SnTi₂Hf₂S₁₀ (C2/m), free-standing 2D crystal, 2L by SOGGA => electron affinity 5.66 eV
SnPbMgS₃ (11-20) surface (P3m1), slab thickness = 9.9 Å by DFT-LDA => electron affinity 3.96 eV
KAsF6 (R-3m), (11-20) surface, 15.0 Å film by HSE => electron affinity 3.13 eV
InMg₂NaSe₄ (100) surface (I-42m), slab thickness = 12.5 Å by r2SCAN+D3(BJ) => electron affinity 4.00 eV